Computed values

crystal  space group  method  remark  single-crystal elastic constant C44 [GPa]  isotropic Poisson ratio (VRH)  speed of sound (longitudinal, polycrystalline) [km s⁻¹]  isotropic aggregate V<sub>S</sub> [km s⁻¹]  Debye temperature derived from elastic moduli [K]
Zn<sub>4</sub>WTi  P4/mmm  MACE-MPA-0 (machine-learned potential)  doubtful: it relaxed to a cell whose proportions differ from the given one's by over 8%  101.7  0.323  4.736  2.423  331.1